{"compound": "WGe₂", "space_group": "I4/mmm", "system": "+2.4% (001) biaxial strain", "method": "LAK", "atomic volume [Å3/atom]": 15.9}
{"compound": "W₂SSe₃", "space_group": "P3m1", "method": "rev-vdW-DF2", "atomic volume [Å3/atom]": 19.9}